r2SCAN+rVV10 predicts that a-Nb0.72Ti0.12Bi0.09Zr0.07O2.315 (remark: a learned potential made the glass) has a dens. of 4.639 g/cm3, a Young's modulus (Y) of 69.560 GPa, an average cation coordination number of 5.567, an average bond length of 2.002 Å and a formation energy E_f of -2.843 eV/atom.